Computed values

* WMoSi (R3m): DFT-r2SCAN DOS near EF (about ±0.2 eV) 0.959 states/eV per atom, average Fermi velocity 4.605 10⁵ m/s, orientationally averaged unscreened plasma frequency 6.752 eV, free-carrier plasma energy in the ab plane 6.614 eV, unscreened plasma frequency along c 7.020 eV, mean ρ0 × λ over crystal directions 5.777 10⁻¹⁶ Ω m²